| Crystal | Symmetry | Method | Result |
|---|---|---|---|
| Ac2OsO6 | P21/c | DFT-r2SCAN | calculated Eg 0.36 eV |
| NdOF | Pnma | DFT-r2SCAN | EFG Vzz (O) -0.78 ×10²¹ V/m²; asymmetry parameter of the electric field gradient at O 0.62; magnitude of e²qQ/h at the O site 0.485 MHz; highest ν_NQR(O) 0.137 MHz; EFG Vzz (F) -1.30 ×10²¹ V/m²; asymmetry parameter of the electric field gradient at F 0.32 |
| Ca5YSe6 | C2/m | r2SCAN+rVV10 | elastic shear modulus 40.0 GPa; E-modulus 97.8 GPa; Poisson's ratio (μ) 0.22; calculated density 4.19 g/cm3; incompressibility K 58.8 GPa; A^U 0.62 |
| intermetallic Rh₂CuZn₃ | Cmmm | DFT-r2SCAN | E_form -0.40 eV per atom |